Computed values

Formula	Symmetry	System	Theory	Remark	Result
Cu$_{3}$Pt	Pmm2	-	MS-PBEl	-	density of states N(E) averaged over approximately E$_{F}$ ± 0.2 eV 0.346 states/eV per atom; average Fermi velocity 6.167 10⁵ m/s
F$_{6}$HgSi	R$\bar{3}$	-	HSE06 hybrid DFT	without LO-TO splitting	highest Γ-point phonon frequency 695 cm^-1
HfVW	P4/nmm	-	HSE06 hybrid DFT	-	computed energy band gap 0.00 eV
InLa$_{2}$Si	Amm2	-	TPSS	doubtful: it includes the strain energy of another functional's geometry	formation energy -0.58 eV atom⁻¹
AgGeLiTe$_{4}$Zn	I$\bar{4}$	-	DFT (PBEsol)	-	formation energy -0.27 eV atom⁻¹
Au$_{4}$Si	I$\bar{4}$2m	-1.5% uniaxial strain parallel to [110]	optB88-vdW	-	density of states N(E) averaged over approximately E$_{F}$ ± 0.2 eV 0.118 states/eV per atom; energy difference ΔE with respect to the unstrained lattice 0.137 meV atom⁻¹; tension-positive uniaxial stress -0.341 GPa
AlAs$_{2}$Ga$_{2}$P	P3m1	-	HSE06 hybrid DFT	-	lowest zone-center optical phonon frequency (negative if imaginary) 62.06 cm^-1
PtS$_{3}$Se$_{3}$Sn$_{2}$	P3m1	-	r2SCAN+D3(BJ)	without LO-TO splitting	highest Γ-point phonon frequency 338 cm^-1